Simulation summary

1. YOsIr (Imma), (103) facet: r²SCAN surface energy 2.16 J/m²
2. TiPd8 (I4/mmm), (301) surface: r²SCAN surface energy 1.62 J/m²
3. Cd2Cr3IrS8 (R-3m), (10-11) surface: r²SCAN surface energy 1.02 J/m²
4. Ti6Co8Be15 (Fm-3m), (311) facet: r²SCAN surface energy 2.59 J/m²
5. Sb4OS3Br4 (P1), (100) facet: r²SCAN surface energy 0.09 J/m²
6. Fe5Co4Si (Cmmm), (151) facet: r²SCAN surface energy 2.55 J/m²
7. Cs6Pb5InBr18 (P1), (10-2) surface: r2SCAN+rVV10 (remark: perhaps lowered by a distortion) surface energy 0.27 J/m²
8. Mg6Cu16Si7 (Fm-3m), (110) surface: GGA-PBEsol surface energy 1.30 J/m²
9. TlBi7In3IrTa4O28 (P1), (010) facet: r²SCAN (remark: may be polar) surface energy 0.83 J/m²
10. Mo6Ni16Si7 (Fm-3m), (110) facet, NSP calculation: r²SCAN surface energy 2.39 J/m²
11. Cs8PdI6 (I4/mmm), (100) surface: r2SCAN+rVV10 surface energy 0.21 J/m²
12. La3AgSb2Te2 (Cc), (100) facet: r2SCAN+rVV10 (remark: may be polar) surface energy 0.93 J/m²
13. Sb(N3)3 (R-3), (20-25) facet: r2SCAN+rVV10 surface energy 0.20 J/m²
14. Heusler Co2MnSn, (210) facet: r²SCAN surface energy 1.87 J/m²
15. TaPt (P4/mmm), (100) surface: r²SCAN surface energy 2.85 J/m²
16. ScWN (P4/nmm), (001) surface: r²SCAN surface energy 1.80 J/m²